Sr2MnZnO2Te2 (space group Cm, monoclinic)
functional: PET-OMat-S (machine-learned potential)
Hill-averaged shear modulus G_H: 21.84 GPa
modulus of elasticity (Hill average): 56.58 GPa
frequency of the highest optical mode at Γ in the computed cell: 554.8 cm-1
ν (Hill average): 0.295
longitudinal sound speed in the polycrystalline material: 3.922 km s⁻¹
speed of sound (shear waves, polycrystal): 2.113 km s⁻¹

ordered Cd0.5Hg0.25Zn0.25Te (space group Amm2, orthorhombic)
functional: PET-OMAD-S (machine-learned potential)
Hill-averaged shear modulus G_H: 15.09 GPa
modulus of elasticity (Hill average): 40.46 GPa
ν (Hill average): 0.341
longitudinal sound speed in the polycrystalline material: 3.134 km s⁻¹
speed of sound (shear waves, polycrystal): 1.541 km s⁻¹
elastic Debye temperature θ_D: 161.1 K

AgCu2SbSe4 (space group I-42m, tetragonal)
functional: PET-MAD-S 1.6 (machine-learned potential)
Hill-averaged shear modulus G_H: 15.46 GPa
modulus of elasticity (Hill average): 42.63 GPa
C11: 70.38 GPa
C12: 54.64 GPa
C13: 52.02 GPa
C33: 70.79 GPa

Li2CdGeSe2S2 (space group P1, triclinic)
functional: MACE-MPA-0 (machine-learned potential)
Hill-averaged shear modulus G_H: 14.84 GPa
modulus of elasticity (Hill average): 38.47 GPa
ν (Hill average): 0.296
longitudinal sound speed in the polycrystalline material: 3.745 km s⁻¹
speed of sound (shear waves, polycrystal): 2.017 km s⁻¹
elastic Debye temperature θ_D: 232.6 K

Ti6CO2 (space group P-31m)
functional: MACE-MPA-0 (machine-learned potential)
Hill-averaged shear modulus G_H: 87.94 GPa
modulus of elasticity (Hill average): 231.1 GPa
C11: 305.4 GPa
C12: 134.4 GPa
C13: 155.1 GPa
C33: 382.4 GPa

NiRu2 (space group P-3m1, trigonal)
functional: SevenNet-l3i5 (machine-learned potential)
Hill-averaged shear modulus G_H: 89.20 GPa
modulus of elasticity (Hill average): 234.9 GPa
C11: 346.5 GPa
C12: 163.3 GPa
C13: 116.3 GPa
C33: 441.1 GPa

Hf2PdCu (space group P4/mmm, tetragonal)
functional: PET-OMAD-S (machine-learned potential)
Hill-averaged shear modulus G_H: 28.53 GPa
modulus of elasticity (Hill average): 80.12 GPa
C11: 149.9 GPa
C12: 133.0 GPa
C13: 131.3 GPa
C33: 165.5 GPa

Cu2CdSiS2Te2 (space group C2, monoclinic)
functional: PET-OMat-S (machine-learned potential)
Hill-averaged shear modulus G_H: 24.21 GPa
modulus of elasticity (Hill average): 63.81 GPa
ν (Hill average): 0.318
longitudinal sound speed in the polycrystalline material: 4.200 km s⁻¹
speed of sound (shear waves, polycrystal): 2.170 km s⁻¹
elastic Debye temperature θ_D: 251.8 K

LiYBr4 (space group C2/m)
functional: rVV10
Hill-averaged shear modulus G_H: 9.12 GPa
modulus of elasticity (Hill average): 23.42 GPa
ν (Hill average): 0.283

sodium hexafluorotitanate (space group P-62m, hexagonal)
functional: PET-MAD-S 1.6 (machine-learned potential)
Hill-averaged shear modulus G_H: 31.79 GPa
modulus of elasticity (Hill average): 82.95 GPa
C11: 127.9 GPa
C12: 66.97 GPa
C13: 34.67 GPa
C33: 115.7 GPa

KSrSb (space group P4/nmm, tetragonal)
functional: DFT (PBEsol)
Hill-averaged shear modulus G_H: 5.96 GPa
modulus of elasticity (Hill average): 15.93 GPa
C11: 30.03 GPa
C12: 2.56 GPa
C13: 13.40 GPa

LiAgIn2S4 (space group I-4, tetragonal)
functional: PET-OMat-S (machine-learned potential)
Hill-averaged shear modulus G_H: 16.88 GPa
modulus of elasticity (Hill average): 44.76 GPa
C11: 55.67 GPa
C12: 35.26 GPa
C13: 36.50 GPa
C33: 57.14 GPa

TiSi2C3 (space group P63mc)
functional: PET-MAD-S 1.6+D3(BJ) (machine-learned potential)
Hill-averaged shear modulus G_H: 121.3 GPa
modulus of elasticity (Hill average): 302.5 GPa
C11: 419.7 GPa
C12: 110.2 GPa
C13: 73.58 GPa
C33: 435.0 GPa

AgCuTl2Se4 (space group I-42m)
functional: PET-OMat-S (machine-learned potential)
Hill-averaged shear modulus G_H: 15.44 GPa
modulus of elasticity (Hill average): 41.42 GPa
C11: 56.61 GPa
C12: 37.88 GPa
C13: 37.73 GPa
C33: 53.10 GPa

ordered GeS0.375Se0.5Te0.125 (space group R3m, rhombohedral)
functional: PET-MAD-S 1.6 (machine-learned potential)
Hill-averaged shear modulus G_H: 21.52 GPa
modulus of elasticity (Hill average): 52.41 GPa
C11: 84.02 GPa
C12: 24.36 GPa
C13: 24.03 GPa
C33: 24.49 GPa

YScCS (space group R3m, rhombohedral)
functional: PET-OMat-S (machine-learned potential)
Hill-averaged shear modulus G_H: 77.07 GPa
modulus of elasticity (Hill average): 187.3 GPa
C11: 211.9 GPa
C12: 64.30 GPa
C13: 56.76 GPa
C33: 207.7 GPa

ScPtPdIn (space group F-43m, cubic)
functional: MACE-MPA-0 (machine-learned potential)
Hill-averaged shear modulus G_H: 27.34 GPa
modulus of elasticity (Hill average): 76.22 GPa
ν (Hill average): 0.394

Y3SeS2F3 (space group R32, rhombohedral)
functional: SevenNet-l3i5 (machine-learned potential)
Hill-averaged shear modulus G_H: 42.74 GPa
modulus of elasticity (Hill average): 111.9 GPa
frequency of the highest optical mode at Γ in the computed cell: 352.5 cm-1
YSeF–YSF mixing energy (P-6m2 endmembers as reference): 7.244 meV/atom
ν (Hill average): 0.309
longitudinal sound speed in the polycrystalline material: 5.595 km s⁻¹

NaBa2SbO (space group P4/mmm, tetragonal)
functional: DFT (PBEsol)
Hill-averaged shear modulus G_H: 29.48 GPa
modulus of elasticity (Hill average): 72.07 GPa
C11: 87.10 GPa
C12: 24.87 GPa
C13: 24.50 GPa
C33: 69.47 GPa

CsTlO2 (space group R3m)
functional: PET-OMAD-S (machine-learned potential)
Hill-averaged shear modulus G_H: 22.30 GPa
modulus of elasticity (Hill average): 60.88 GPa
C11: 122.5 GPa
C12: 70.75 GPa
C13: 35.27 GPa
C33: 149.4 GPa

ZnHg3Se4 (space group I-42m)
functional: PET-MAD-S 1.6+D3(BJ) (machine-learned potential)
Hill-averaged shear modulus G_H: 15.89 GPa
modulus of elasticity (Hill average): 43.32 GPa
C11: 64.60 GPa
C12: 46.71 GPa
C13: 46.60 GPa
C33: 64.25 GPa

ordered Ga0.75Al0.25P0.5Sb0.5 (space group R3m, rhombohedral)
functional: SevenNet-0 (machine-learned potential)
Hill-averaged shear modulus G_H: 18.30 GPa
modulus of elasticity (Hill average): 48.67 GPa
C11: 75.27 GPa
C12: 34.18 GPa
C13: 30.46 GPa
C33: 89.43 GPa

InAl2PAs2 (space group P3m1)
functional: DFT (PBEsol)
Hill-averaged shear modulus G_H: 35.65 GPa
modulus of elasticity (Hill average): 91.40 GPa
C11: 123.6 GPa
C12: 45.60 GPa
C13: 38.51 GPa

Ba3STe2 (space group P-3m1)
functional: PET-OMAD-S (machine-learned potential)
Hill-averaged shear modulus G_H: 18.75 GPa
modulus of elasticity (Hill average): 47.52 GPa
C11: 56.59 GPa
C12: 18.95 GPa
C13: 25.72 GPa
C33: 52.03 GPa